Crystal, Functional, Work of separation [J/m^2], Shortest nearest-neighbor distance across the interface [Å], ΔΦ (film relative to the substrate) [eV]
monoclinic MoO2(100) with a Hf2S(0001) overlayer, r²SCAN+rVV10, 3.89, 2.07, 0.31